[HSE06 on r2SCAN geometries] low-density non-crystalline InGaZnO4 (mass density 4.75 g/cm³), In atom (neighbours O at 2.02, 2.07, 2.12, 2.19 and 2.35 Å; nearest metal Zn at 3.11 Å; 3.92 Å from the defect) at an O vacancy (charge +1; the missing O was bonded to 1 In, 2 Ga and 1 Zn; nearest metals Ga at 1.9 Å, Ga at 2.1 Å, In at 2.3 Å, Zn at 2.5 Å and Ga at 2.9 Å) (remark: a learned potential made the glass; this form is never the stable one in HSE06): l = 0 component of the spin population in the atom's PAW augmentation sphere = 0.005 electrons, p component of the local spin magnetization in the PAW sphere = 0.001 electrons, n_d↑ − n_d↓ in the atom's PAW sphere = 0.000 electrons